Computed values

Formula, Space group, System, Theory, Result
titanium vanadium carbide Ti5VC6, "C2/m, no. 12", -, r²SCAN, DOS within ~0.4 eV of E_F 0.224 states/eV per atom
GeMgNSb, "P3m1, no. 156", "neutral interstitial germanium, periodic cell with 36 atoms", r²SCAN, DOS within ~0.4 eV of E_F 0.082 states/eV per atom
Sn7Ge, P-43m, -, PBEsol, DOS within ~0.4 eV of E_F 0.102 states/eV per atom; mixing energy relative to Ge and Sn in the Fd-3m structure 19.62 meV atom⁻¹
intermetallic WCu5, "P6322, no. 182", -, SCAN, DOS within ~0.4 eV of E_F 0.569 states/eV per atom